Compound  Space group  Functional  Result
MgNbRhIr  F-43m, No. 216  r2SCAN  reflectivity (450 nm) 52 %; reflectivity (550 nm) 44 %; reflectivity (633 nm) 52 %; reflectivity (650 nm) 53 %
MgHfNb<sub>2</sub>N<sub>4</sub>  P2/m, No. 10  r2SCAN  shear modulus μ 151 GPa; Young's modulus E 383 GPa; Poisson's ratio (μ) 0.26; mass density 8.58 g/cm³; bulk modulus B 270 GPa; universal anisotropy index A^U 0.65